crystal & symmetry & system & functional & remark & result \\
\hline
scandium orthoaluminate perovskite & - & H in an interstitial position (H$_{i}$), optimal growth conditions for forming the defect & r2SCAN with HSE06 band edges & - & formation energy with Fermi level in mid gap 1.92 eV \\
monoclinic potassium metaphosphate (KPO$_{3}$) & #14 & substitutional F on the O site (F$_{O}$), reduced coordinates (0.27, 0.55, 0.03), position 4e & r2SCAN with HSE06 band edges & - & transition level above valence band (+1/-1) 4.21 eV; transition level below conduction band (+1/-1) 2.83 eV \\
m-hafnium(IV) oxide & - & Cu–Sn complex (Cu$_{i}$–Sn$_{Hf}$) & PBE0 & some electrons of Sn_Hf–Cu_i(-3) may be the host's own; the host may rearrange around Sn_Hf–Cu_i(-3) & binding energy (positive if they attract) (Sn_Hf(-2) + Cu_i(-1) → Sn_Hf–Cu_i(-3)) 0.19 eV \\
aluminium arsenide (AlAs) & - & H–vacancy complex (H$_{i}$–V$_{As}$) & HSE & shallow levels aren't counted & highest stable charge 2 e; lowest stable charge -2 e \\
Ba3Ru2O9 & R-3c & (10-11) surface, ending in O (out of BaO2) over BaO (out of BaO2) and O & r²SCAN & - & work function 4.86 eV \\
(103) tetragonal Lu$_{2}$Ba$_{3}$O$_{6}$ surface & #139 & Ba termination above 2 O & r²SCAN & - & empty surface states below conduction bottom 0.18 eV; tensile surface stress averaged over directions 0.8 N/m \\
(110) orthorhombic AgCu$_{7}$ surface & #65 & half a layer of Ag termination above Cu & r²SCAN & - & work function 4.20 eV \\
tetragonal lanthanum orthoniobate & - & O-site vacancy (V$_{O}$) & HSE & - & transition level above valence band (+2/+1) 3.65 eV; transition level below conduction band (+2/+1) 2.13 eV; transition level above valence band (+1/0) 3.99 eV; transition level below conduction band (+1/0) 1.79 eV; transition level above valence band (0/-1) 5.09 eV; transition level below conduction band (0/-1) 0.68 eV \\
monoclinic ZnHg$_{2}$Te$_{3}$ & #9 & substitutional Li on the Zn site (Li$_{Zn}$), optimal growth conditions for forming the defect & r2SCAN+rVV10 with HSE06 band edges & - & formation energy with Fermi level in mid gap 0.28 eV \\
monoclinic palladium diphosphide (PdP$_{2}$) & #15 & (110) face, half a layer of P termination above P and Pd, from the bulk band edges & HSE & - & electron affinity 4.99 eV \\
rhombohedral Hf$_{8}$C$_{4}$N & #166 & - & r²SCAN & - & calculated band gap with spin-orbit coupling 0.00 eV \\
cubic calcium scandium oxide (CaSc$_{2}$O$_{4}$) & #227 & small electron polaron & r²SCAN & - & level below conduction band 0.66 eV; distortion energy 0.66 eV \\
wurtzite ZnO & P63mc & La on Zn's site, in the growth that favours it most & r2SCAN with HSE06 band edges & further charges may be stable & formation energy with Fermi level at valence band top (charge +1) -1.31 eV; formation energy with Fermi level at valence band top (charge 0) 1.18 eV \\
rhombohedral GaCdPS & #160 & substitutional O on the P site (O$_{P}$) & r2SCAN with HSE06 band edges & - & transition level above valence band (+1/-1) 1.49 eV; transition level below conduction band (+1/-1) 0.64 eV \\
K2LiAlP2 & Ibam & interstitial P & r2SCAN with HSE06 band edges & - & unpaired electrons (charge +2) 1; unpaired electrons (charge +1) 0.00; unpaired electrons (charge 0) 1; unpaired electrons (charge -1) 0.00 \\
(010) monoclinic V$_{5}$La$_{4}$Si$_{4}$O$_{22}$ surface & #12 & half a layer of V$_{2}$O$_{12}$ termination above La$_{4}$V$_{3}$Si$_{4}$O$_{10}$ & r²SCAN & - & moment within spheres of topmost atoms (V) 1.59 μB \\